With MACE-MPA-0 (machine-learned potential), we obtain for N substituting for O in CsRbSn2O3 [R-3m] (1 in 12) a substitutional energy of 4.33 eV.

With HSE06, we obtain for Sr-site Eu in SrCaAu2Sn2 [#164] (substituted fraction x = 1/6) a substitutional energy of -0.04 eV.